First-principles data

[PBEsol on HSE06 geometries] m-hafnium(IV) oxide, Ni in an interstitial position (Ni_{i}), charge -1, spin 1/2, about C1 symmetry, nucleus: Ni with 3 O at 1.94 to 2.14 Å and 5 Hf at 2.56 to 2.71 Å, part of the defect and with the most spin (remark: transition-metal guests' couplings missed their lab check; this charge is never the stable one; much of the isotropic part may be the PAW potential's error; the orbital term is left out, and may be large): isotropic ⁶¹Ni hyperfine coupling a = -242 MHz
[HSE] beta-Ga2O3 (C2/m), Ni on Ga's site, charge 0, spin 1/2, on the Ga site with 6 O at a mean 2.00 Å, about C1 symmetry, nucleus: Ni with 6 O at 1.89 to 2.12 Å, part of the defect and with the most spin (remark: transition-metal guests' couplings missed their lab check; much of the isotropic part may be the PAW potential's error; the orbital term is left out, and may be large): isotropic ⁶¹Ni hyperfine coupling a = 57.2 MHz
[r2SCAN on HSE06 geometries] 4H-carborundum, Ni in an interstitial position (Ni_{i}), 4H polytype, charge +2, spin 1, about C3v symmetry, nucleus: Ni with 6 C at 2.08 to 2.26 Å and 6 Si at 2.15 to 2.56 Å, part of the defect and with the most spin (remark: transition-metal guests' couplings missed their lab check; much of the isotropic part may be the PAW potential's error; the orbital term is left out, and may be large): isotropic ⁶¹Ni hyperfine coupling a = 52.8 MHz